* KMgPO4 (space group P21/c): r²SCAN ratio of bulk modulus to shear modulus 2.18, longitudinal sound velocity 5.68 km s⁻¹, transverse speed of sound 3.03 km s⁻¹, average sound speed v_avg 3.39 km s⁻¹, characteristic Debye temperature Θ 411 K, minimum lattice thermal conductivity 1.1 W m⁻¹ K⁻¹
* CeNiSi (space group I41md): r²SCAN (remark: metallic, and in good metals electrons carry most of the heat) ratio of bulk modulus to shear modulus 3.16, longitudinal sound velocity 4.53 km s⁻¹, transverse speed of sound 2.14 km s⁻¹, average sound speed v_avg 2.41 km s⁻¹, characteristic Debye temperature Θ 269 K, minimum lattice thermal conductivity 0.69 W m⁻¹ K⁻¹
* SrPd3O4 (space group Pm-3n): r²SCAN ratio of bulk modulus to shear modulus 2.45, longitudinal sound velocity 5.85 km s⁻¹, transverse speed of sound 3.01 km s⁻¹, average sound speed v_avg 3.37 km s⁻¹, characteristic Debye temperature Θ 433 K, minimum lattice thermal conductivity 1.2 W m⁻¹ K⁻¹
* Mn3NiP4 (space group Pm): r²SCAN (remark: metallic, and in good metals electrons carry most of the heat) ratio of bulk modulus to shear modulus 1.03, longitudinal sound velocity 6.60 km s⁻¹, transverse speed of sound 4.29 km s⁻¹, average sound speed v_avg 4.71 km s⁻¹, characteristic Debye temperature Θ 609 K, minimum lattice thermal conductivity 1.6 W m⁻¹ K⁻¹
* HoAgSn (space group P63mc): r²SCAN (remark: metallic, and in good metals electrons carry most of the heat) ratio of bulk modulus to shear modulus 1.74, longitudinal sound velocity 3.91 km s⁻¹, transverse speed of sound 2.23 km s⁻¹, average sound speed v_avg 2.48 km s⁻¹, characteristic Debye temperature Θ 258 K, minimum lattice thermal conductivity 0.57 W m⁻¹ K⁻¹
* Ba5LaPd4 (space group C2/m): r²SCAN (remark: metallic, and in good metals electrons carry most of the heat) ratio of bulk modulus to shear modulus 2.07, longitudinal sound velocity 2.54 km s⁻¹, transverse speed of sound 1.38 km s⁻¹, average sound speed v_avg 1.53 km s⁻¹, characteristic Debye temperature Θ 135 K, minimum lattice thermal conductivity 0.26 W m⁻¹ K⁻¹
* Mg2PtO4 (space group Imma): r²SCAN ratio of bulk modulus to shear modulus 2.48, longitudinal sound velocity 6.03 km s⁻¹, transverse speed of sound 3.09 km s⁻¹, average sound speed v_avg 3.46 km s⁻¹, characteristic Debye temperature Θ 462 K, minimum lattice thermal conductivity 1.4 W m⁻¹ K⁻¹
* Sc3IrCu (space group Cmcm): r²SCAN (remark: metallic, and in good metals electrons carry most of the heat) ratio of bulk modulus to shear modulus 2.16, longitudinal sound velocity 4.73 km s⁻¹, transverse speed of sound 2.53 km s⁻¹, average sound speed v_avg 2.83 km s⁻¹, characteristic Debye temperature Θ 317 K, minimum lattice thermal conductivity 0.77 W m⁻¹ K⁻¹
* LaAuTeS (space group R-3m): r2SCAN+rVV10 ratio of bulk modulus to shear modulus 4.01, longitudinal sound velocity 2.93 km s⁻¹, transverse speed of sound 1.27 km s⁻¹, average sound speed v_avg 1.43 km s⁻¹, characteristic Debye temperature Θ 140 K, minimum lattice thermal conductivity 0.33 W m⁻¹ K⁻¹
* Pd5HgSe (space group P4/mmm): r²SCAN (remark: metallic, and in good metals electrons carry most of the heat) ratio of bulk modulus to shear modulus 3.37, longitudinal sound velocity 4.19 km s⁻¹, transverse speed of sound 1.93 km s⁻¹, average sound speed v_avg 2.18 km s⁻¹, characteristic Debye temperature Θ 254 K, minimum lattice thermal conductivity 0.69 W m⁻¹ K⁻¹
* Pd2PtAgAu4 (space group P4/mmm): r²SCAN (remark: metallic, and in good metals electrons carry most of the heat) ratio of bulk modulus to shear modulus 4.68, longitudinal sound velocity 3.61 km s⁻¹, transverse speed of sound 1.47 km s⁻¹, average sound speed v_avg 1.66 km s⁻¹, characteristic Debye temperature Θ 195 K, minimum lattice thermal conductivity 0.56 W m⁻¹ K⁻¹
* SrMgPt2Ga (space group I-4m2): r²SCAN (remark: metallic, and in good metals electrons carry most of the heat) ratio of bulk modulus to shear modulus 3.22, longitudinal sound velocity 3.72 km s⁻¹, transverse speed of sound 1.74 km s⁻¹, average sound speed v_avg 1.96 km s⁻¹, characteristic Debye temperature Θ 213 K, minimum lattice thermal conductivity 0.53 W m⁻¹ K⁻¹
* CoBr2 (space group P-3m1): r2SCAN+U+rVV10 ratio of bulk modulus to shear modulus 1.90, longitudinal sound velocity 2.98 km s⁻¹, transverse speed of sound 1.66 km s⁻¹, average sound speed v_avg 1.84 km s⁻¹, characteristic Debye temperature Θ 189 K, minimum lattice thermal conductivity 0.41 W m⁻¹ K⁻¹
* RhPd4Pt3 (space group Pmm2): r²SCAN (remark: metallic, and in good metals electrons carry most of the heat) ratio of bulk modulus to shear modulus 2.97, longitudinal sound velocity 4.51 km s⁻¹, transverse speed of sound 2.17 km s⁻¹, average sound speed v_avg 2.44 km s⁻¹, characteristic Debye temperature Θ 295 K, minimum lattice thermal conductivity 0.81 W m⁻¹ K⁻¹
* LiMoO2(AsO4) (space group Pna21): r²SCAN ratio of bulk modulus to shear modulus 1.42, longitudinal sound velocity 5.71 km s⁻¹, transverse speed of sound 3.44 km s⁻¹, average sound speed v_avg 3.80 km s⁻¹, characteristic Debye temperature Θ 503 K, minimum lattice thermal conductivity 1.4 W m⁻¹ K⁻¹
* CaTi2WO8 (space group C2/m): r²SCAN ratio of bulk modulus to shear modulus 1.48, longitudinal sound velocity 5.79 km s⁻¹, transverse speed of sound 3.45 km s⁻¹, average sound speed v_avg 3.82 km s⁻¹, characteristic Debye temperature Θ 497 K, minimum lattice thermal conductivity 1.3 W m⁻¹ K⁻¹
* WFeB2 (space group Amm2): r²SCAN (remark: metallic, and in good metals electrons carry most of the heat) ratio of bulk modulus to shear modulus 1.65, longitudinal sound velocity 6.66 km s⁻¹, transverse speed of sound 3.85 km s⁻¹, average sound speed v_avg 4.28 km s⁻¹, characteristic Debye temperature Θ 604 K, minimum lattice thermal conductivity 1.8 W m⁻¹ K⁻¹
* Ti2Nb2Mo3 (space group C2/m): r²SCAN (remark: metallic, and in good metals electrons carry most of the heat) ratio of bulk modulus to shear modulus 3.27, longitudinal sound velocity 5.70 km s⁻¹, transverse speed of sound 2.66 km s⁻¹, average sound speed v_avg 2.99 km s⁻¹, characteristic Debye temperature Θ 350 K, minimum lattice thermal conductivity 0.95 W m⁻¹ K⁻¹
* L21 Fe2NbAl: r²SCAN ratio of bulk modulus to shear modulus 1.54, longitudinal sound velocity 7.48 km s⁻¹, transverse speed of sound 4.42 km s⁻¹, average sound speed v_avg 4.90 km s⁻¹, characteristic Debye temperature Θ 625 K, minimum lattice thermal conductivity 1.7 W m⁻¹ K⁻¹
* LiScPdSn (space group F-43m): r²SCAN ratio of bulk modulus to shear modulus 1.79, longitudinal sound velocity 5.08 km s⁻¹, transverse speed of sound 2.88 km s⁻¹, average sound speed v_avg 3.20 km s⁻¹, characteristic Debye temperature Θ 370 K, minimum lattice thermal conductivity 0.91 W m⁻¹ K⁻¹
* PbThI6 (space group P-31c): r2SCAN+rVV10 ratio of bulk modulus to shear modulus 2.14, longitudinal sound velocity 2.30 km s⁻¹, transverse speed of sound 1.23 km s⁻¹, average sound speed v_avg 1.37 km s⁻¹, characteristic Debye temperature Θ 116 K, minimum lattice thermal conductivity 0.21 W m⁻¹ K⁻¹
* Y6BS5 (space group C2/m): r²SCAN (remark: metallic, and in good metals electrons carry most of the heat) ratio of bulk modulus to shear modulus 1.50, longitudinal sound velocity 6.13 km s⁻¹, transverse speed of sound 3.64 km s⁻¹, average sound speed v_avg 4.03 km s⁻¹, characteristic Debye temperature Θ 435 K, minimum lattice thermal conductivity 0.98 W m⁻¹ K⁻¹
* La2Sn3Bi3 (space group Pmmm): r2SCAN+rVV10 (remark: metallic, and in good metals electrons carry most of the heat) ratio of bulk modulus to shear modulus 3.44, longitudinal sound velocity 3.01 km s⁻¹, transverse speed of sound 1.38 km s⁻¹, average sound speed v_avg 1.55 km s⁻¹, characteristic Debye temperature Θ 150 K, minimum lattice thermal conductivity 0.34 W m⁻¹ K⁻¹
* Ti2PdPtZn4 (space group P-4m2): r²SCAN (remark: metallic, and in good metals electrons carry most of the heat) ratio of bulk modulus to shear modulus 4.41, longitudinal sound velocity 4.57 km s⁻¹, transverse speed of sound 1.91 km s⁻¹, average sound speed v_avg 2.16 km s⁻¹, characteristic Debye temperature Θ 263 K, minimum lattice thermal conductivity 0.78 W m⁻¹ K⁻¹